Within r2SCAN+U, NiAmAtO6 (space group P312) is found to have a magnetic moment per atom of 0.67 μ_B/atom.

Within DFT-r2SCAN, monoclinic Pu6P5Cl (space group C2/m, No. 12) is found to have a magnetic moment per atom of 0.00 μ_B/atom.